Simulation summary

With HSE06, we obtain for substitutional Ta on the Sn site complexed with substitutional Ga on the Sn site in rutile SnO2 (charge +1, spin 1/2, about Cs symmetry, nucleus: Sn with 6 O at 2.00 to 2.19 Å, 2.19 Å from the atom with the most spin) (remark: the isotropic part lacks core polarization) a ¹¹⁹Sn isotropic hyperfine parameter of 107 MHz and an axial component b of the tin-119 hyperfine tensor (A∥ = A_iso + 2b) of 4.82 MHz.